According to DFT (PBEsol), Pb1 Pd1 Ti6 (Pm-3) has a longitudinal sound speed in the polycrystalline material of 5.360 km/s, a shear sound speed (polycrystalline) of 2.883 km/s and a Debye temperature derived from elastic moduli of 375.6 K. At the DFT (r2SCAN) level, Cd2 Mg1 Pb1 S1 Se3 (Pm) (remark: doubtful) shows a hole effective mass mh* harmonically averaged over directions of 0.542 mₑ. According to SCAN+rVV10, Cu1 Na2 P1 S4 (I-4) has an electron effective mass of 2.01 mₑ. At the PBEsol+U level, Cd2 Cu1 Ga1 Se4 (I-4) (-2.4% biaxial strain in the (110) plane) shows a computed lowest direct bandgap of 0.419 eV.